Simulation summary

SiO<sub>2</sub>/Si<sub>0.75</sub>Ge<sub>0.25</sub>(110) strained to Si, Si dangling bond (backed by three Si, a centre of the Pb family) near the interface, in the Si<sub>0.75</sub>Ge<sub>0.25</sub>, 0.8 Å away from interface 2; DFT-HSE06 (remark: one site in one model; one charge is only metastable; this method failed its lab check on Si and SiC); thermodynamic charge transition level ε(+1/0) referenced to the Si<sub>0.75</sub>Ge<sub>0.25</sub> valence band maximum: -0.04 eV; CTL (+1/0) depth below the Si<sub>0.75</sub>Ge<sub>0.25</sub> CBM: 0.94 eV; ε(+1/0) − E<sub>VBM</sub>, a-SiO<sub>2</sub>: 3.83 eV; (+1/0) charge transition level below the CBM of amorphous SiO<sub>2</sub>: 3.65 eV